compound; space group; system; method; remark; result
Ru(0001) with a quarter monolayer of atomic oxygen adsorbed at hcp hollows in a (2×2) arrangement; -; "O atom (in CO; bonded to C) of reacted W(CO)6 (split into C5O5W (on Ru) and CO (on Ru)), adsorbate coverage of 0.99 per nm²"; RPBE ΔSCF on r2SCAN+rVV10 geometries; "its lab check passed, but had no case like this; other products may be lower"; O 1s BE (vs. EF, one-point calibration to experiment) 531.62 eV
reaction [Cd(H2O)7]²⁺ + C2O4²⁻ ⇌ [Cd(C2O4)(H2O)4] + 3 H2O in aqueous solution; -; ligand, in any protonation state: oxalate; LC-ωPBE-D3(BJ)/SMD//B3LYP-D4 with no outer waters; "the same calculation in ωB97M-V/SMD missed its lab check; the method's mean absolute error on like measurements is 8.8 log units"; lg K for complex formation at 25 °C 13.6
SrTiO3-based perovskite alloy with 2 La on the Sr sublattice and 2 Al on the Ti sublattice per 8 formula units; -; one quasi-random cell, stress-free, space group Amm2, pseudocubic axes a ≤ b ≤ c, single domain at 0 K and fixed strain; r2SCAN+rVV10 with PBEsol's Born charges and ε∞; "this method missed its lab check; a very soft mode makes the permittivity uncertain along one axis; functionals disagree on whether it's polar; omits the quantum motion that keeps real SrTiO3 non-polar"; "smallest principal component of the static permittivity tensor 90.8; middle eigenvalue of the static dielectric tensor 123; maximum principal static relative permittivity 484"
bare alpha-Al2O3 (0001); -; "O atom (in C3H9OSi; bonded to C and Si, and to Al of the surface) of reacted SiMe3(OMe) (split into C3H9OSi (on Al and O) and CH3 (on Al)), adsorbate coverage of 0.73 per nm²"; r2SCAN ΔSCF on r2SCAN+rVV10 geometries; "its lab check passed, but had no case like this; other products may be lower"; "O 1s core-level binding energy (CLBE, from the surface's pre-adsorption vacuum level, aligned to one measured peak) 538.61 eV; O 1s binding energy shift relative to the substrate peak 3.27 eV; initial-state O 1s chemical shift referenced to the substrate signal 2.68 eV; relaxation contribution to the O 1s chemical shift with respect to the substrate peak 0.59 eV"
alpha-quartz SiO2; -; interstitial B atom, charge +2, spin 1/2, about C1 symmetry, nucleus: Si with 4 O at 1.58 to 1.77 Å, 2.86 Å from the atom with the most spin; HSE06; "this charge is never the stable one; the isotropic part lacks core polarization"; "smallest-magnitude principal value of the ²⁹Si hyperfine tensor -41.8 MHz; ²⁹Si A-tensor principal component of second-largest magnitude -42.0 MHz; ²⁹Si A-tensor eigenvalue of greatest magnitude -49.7 MHz"
Hf0.5Zr0.5O2:(La,F) in the polar Pca2₁ phase, 6.25% cation-site La and 3.12% anion-site F; -; 0 GPa, Hf15Zr15La2O62F2 quasirandom supercell, single configuration; r2SCAN; not checked against measurements; one third of the trace of the optical dielectric tensor 4.78
amorphous silicon oxycarbide with 9% C and no H (modelled as Si42C10O64); -; reaction Si-O + H2 → Si-H + H-O of one molecule with one Si-O bond, at one 1.61 Å bond picked as typical, with the attacked Si bonded to 4 O, and the leaving O to 2 Si at an angle of 129° to the bond; rev-vdW-DF2 on r2SCAN+rVV10 geometries; "barely checked against measurements; the glass is a bond-switching model; probably about 0.2 eV too low, to judge by coupled cluster on molecules; the attacked bond doesn't fully break"; "relative TS energy ΔETS (w.r.t. the gas-phase reactant and guest-free glass) 2.58 eV; E_act with respect to the molecule's most favorable state next to the bond 2.20 eV"
CH4 on the mixed aluminum/iridium-terminated IrAl (110) surface; -; -; detailed balance with unit sticking on optB88-vdW//rev-vdW-DF2; the same calculation in rev-vdW-DF2 missed its lab check on binding energies; "log10 of the rate constant for desorption in s⁻¹ at 200 °C 11.2; log10 of the rate constant for desorption in s⁻¹ at 300 °C 11.3; log10 of the rate constant for desorption in s⁻¹ at 400 °C 11.4"
the reaction MoCl* → Mo* + Cl* on Mo(111); -; -; RPBE//rev-vdW-DF2; this method puts whole depositions too far uphill; ΔE_rxn (species adsorbed separately) 0.24 eV
4H-SiC; -; N–O complex (N_i–O_i), 4H polytype, charge +1, Cs symmetry, atom: the defect's N, with 2 C and 1 Si as neighbours; r2SCAN; -; "largest eigenvalue of the on-site force-constant matrix (all other atoms held fixed) 71.2 eV/Å²; intermediate principal value of the onsite force-constant tensor Φii (all other atoms clamped) 36.6 eV/Å²; on-site force constant along the softest direction (all other atoms fixed) 1.52 eV/Å²"
In-Ga-Zn oxide (amorphous, 2:1:1 metal atomic ratio); -; O atom (bonded to 1 In and 3 Ga at 2.00 to 2.14 Å), non-defective cell, melt-quench realization 4; HSE06 on r2SCAN geometries; "such values missed their lab check; a learned potential made the glass"; C_Q (e²qQ/h) of ¹⁷O 2.20 MHz
the aqueous cleavage of the Si-O bond of Si(OH)3-OSiH3 (a cluster model of SiO2) by water (helped by NH4⁺); -; 3 further explicit waters, etchant at 1 mol/L, associative path; r2SCAN-D4/SMD//B3LYP-D4; "this method missed its lab check; in ωB97M-V/SMD it lies below a neighboring minimum, so is no barrier from that side"; "ΔG‡(TS1) vs. separated reactants (Si–O formation + H transfer, 25 °C) 64.7 kJ/mol; relative Gibbs energy of TS2 (hydrogen transfer, 25 °C, separated reactants as zero) 74.9 kJ/mol; free energy of the third transition state (Si-O bond breaking) with respect to the isolated reactants at 25 °C 76.9 kJ/mol"
bare Si(100), with buckled dimers (p(2×2)); -; C atom (bonded to 2 H, C and S) of intact adsorbed BuSH, coverage 0.85 per nm²; r2SCAN ΔSCF on r2SCAN+rVV10 geometries; "not checked against measurements; less sure, as electrons probably drifted into a level that the hole pulls down"; "core-level C 1s binding-energy shift (relative to C bonded to 2 H, C and S in gaseous BuSH) -0.69 eV; final-state (screening) part of the C 1s shift (relative to C bonded to 2 H, C and S in gaseous BuSH) -2.15 eV"
wurtzite AlN; P63mc; vacancy of N next to interstitial H, charge 0, Cs symmetry, local vibrational mode: the 3rd highest of 3, a bend or wag of H across its bonds to Al and Al; PBEsol at r2SCAN's lattice; -; harmonic frequency ω 1045 cm⁻¹
layered hexagonal Al0.83Sc0.17N alloyed with La (2.08% of the cation sublattice), flat layers imposed; -; 0 GPa, Al39Sc8LaN48 quasirandom supercell, single configuration; r2SCAN+rVV10; -; "volume per cation 21.07 Å³; c/a ratio 1.259"
gas-phase dissociative electron attachment e⁻ + i-C3F7I → CF3CICF3⁻ + F; -; parent molecule: heptafluoro-2-iodopropane; PBE0-D3(BJ)//ωB97X-D3(BJ); not checked against measurements; thermochemical onset at 0 K 1.57 eV